First-principles data

Q: What does r²SCAN give for AlGe8K5 in R-3m?
A: The energy above the convex hull is 38 meV per atom, the cohesion energy is 2.99 eV atom⁻¹ and the volumetric mass density is 3.24 g/cm³.

Q: What does r²SCAN give for Be3K2Se4 in P2/c?
A: The n(K 3p) per atom summed over filled states is 6.0, the centroid of the occupied K 3p PDOS (E_VBM = 0) is -13.59 eV, the n(Se 4p) per atom summed over filled states is 4.7 and the centroid of the occupied Se 4p PDOS (E_VBM = 0) is -1.96 eV.

Q: What does r²SCAN give for NaCl-type PTm?
A: The volume is 21.7 A^3/atom.

Task: estimate the r2SCAN+rVV10 result for BaSi2Sr2Zn2 in R-3m.
Answer: real part ε1 of the complex permittivity for 633 nm light 6.8 and imaginary permittivity ε″ at 633 nm 13

Q: What does r²SCAN give for RuSc6Zn5 in Cmmm?
A: The n(Sc 3d) per atom summed over filled states is 2.1, the scandium 3d band centre (filled states only, Fermi level at zero) is -1.66 eV, the n(Ru 4d) per atom summed over filled states is 7.6, the ruthenium 4d band centre (filled states only, Fermi level at zero) is -2.11 eV, the n(Zn 3d) per atom summed over filled states is 9.9 and the zinc 3d band centre (filled states only, Fermi level at zero) is -7.24 eV.

Q: What does r2SCAN+rVV10 give for FrNaRbSb in P-3m1?
A: The ΔHf is -0.53 eV atom⁻¹.

Task: estimate the r²SCAN result for PtRhZn4 in C2/m.
Answer: real part ε1 of the complex permittivity for 633 nm light -4.3 and imaginary permittivity ε″ at 633 nm 14

Q: What does r2SCAN+rVV10 give for InRb3Sb2 in Ibam?
A: The energy offset between the first and second valence bands is 0.01 eV.

Task: estimate the r²SCAN result for FePd5S in P4/mmm.
Answer: bare plasma frequency ωpl 2.50 eV, √⟨v_F²⟩ 2.79 ×10⁵ m/s, ρλ 24.6 ×10⁻¹⁶ Ω m², lowest Drude plasma frequency 2.06 eV, ħω_p (max) 2.69 eV and product of resistivity and electron mean free path along the most favourable axis 20.8 ×10⁻¹⁶ Ω m²

Q: What does r2SCAN+rVV10 give for AuK3Se2 in R-3c?
A: The hole effective mass mh* in the (001) plane is 14 m_e and the c-axis hole mass mh,c is 2.4 m_e.

Q: What does r2SCAN+rVV10 give for La6Se5 in C2/m?
A: The spectral width of the indefinite-permittivity range is 0.00 eV and the mean imaginary dielectric constant ε₂ due to interband transitions at wavelengths of 800 to 2500 nm is 28.

Q: What does r²SCAN give for In2S6Ti3 in P-1?
A: The sulfur 3p band centre (filled states only, Fermi level at zero) is -3.83 eV.

Q: What does r2SCAN shifted to the HSE06 gap with spin–orbit coupling give for Cs2Pd3Po4 in Fmmm?
A: The RI at 589 nm (along a) is 2.94, the n (E ∥ b, λ = 589 nm) is 2.30 and the n (E ∥ c, λ = 589 nm) is 2.62.

Q: What does r²SCAN give for Au4BaSr8 in C2/m?
A: The total magnetic moment per atom is 0.03 μB/atom.

Task: estimate the r²SCAN result for PdPtRhTa in I-4m2.
Answer: Vzz at the Ta nucleus -11.4 ×10²¹ V/m², ηQ(Ta) 0.00, Ta quadrupolar coupling constant CQ (absolute value) 871 MHz, frequency of the uppermost Ta NQR line 187 MHz, Vzz at the Rh nucleus 2.47 ×10²¹ V/m² and ηQ(Rh) 0.00

Q: What does r²SCAN give for Ca2Ag3Ga2 in C2/m?
A: The mean Ca Bader volume is 14.7 Å3, the mean Ag Bader volume is 24.6 Å3 and the mean Ga Bader volume is 23.2 Å3.